Simulation summary

## AgNi$_{4}$Zr (F$\bar{4}$3m)
vdW-DF3-opt2 results
cell volume per atom: 13.0 Å³/atom

## ordered Ag$_{2}$Te$_{0.5}$Se$_{0.5}$ (P4mm)
LDA results
remark: without LO-TO splitting
highest phonon wavenumber at q = 0 (without LO–TO splitting): 233 cm^-1

## Ga$_{2}$Hf$_{2}$VZn$_{2}$Zr (C222)
PBEsol results
bulk modulus B$_{0}$: 128 GPa

## Ba2SnGeO6 (P21)
LDA results
remark: doubtful: it includes the strain energy of another functional's geometry
heat of formation: -2.45 eV atom⁻¹

## Cu$_{3}$Ta (Fm$\bar{3}$m)
r2SCAN results
DOS near E$_{F}$ (about ±0.2 eV): 0.344 states/eV per atom
mean Fermi velocity ⟨v$_{F}$⟩: 4.806 10⁵ m/s

## AlBN2 (Pm), +2% uniaxial strain along [100]
LDA results
minimum optical phonon frequency ω$_{min}$ at the Γ point (imaginary modes negative): 282.6 cm^-1

## MgF2 (Pbcn)
r2SCAN results
E − E$_{rutile}$: 7.55 meV per atom

## V$_{2}$ZnZr$_{3}$ (P4/mmm), using the Zr$_{3}$Ti$_{2}$Zn cell parameters
r2SCAN results
remark: without LO-TO splitting
highest phonon wavenumber at q = 0 (without LO–TO splitting): 232 cm^-1

## α-AlF3 (R-3c)
HSE06 results
calculated VBM–CBM gap: 10.58 eV
experiment: band gap = 11.0 eV (approximate value)

## MgNiTh2N4 (Pmm2)
PBEsol results
heat of formation: -0.99 eV atom⁻¹

## AlCoIrTi (Pmmm), using the TiCoNiAl cell parameters
PBEsol+DMFT results
largest lasting magnetic moment of any d shell in the paramagnetic regime: 0.399 μB
largest instantaneous d-electron local moment: 1.571 μB
quasiparticle mass renormalisation: 1.536

## Pt4Cu (I4/m)
HISS results
DOS near E$_{F}$ (about ±0.2 eV): 0.505 states/eV per atom
VRH shear modulus G: 72.57 GPa
Young's modulus (Voigt–Reuss–Hill average): 198.2 GPa
elastic constant C$_{11}$: 313.3 GPa
elastic constant C$_{12}$: 186.2 GPa
elastic constant C$_{13}$: 224.7 GPa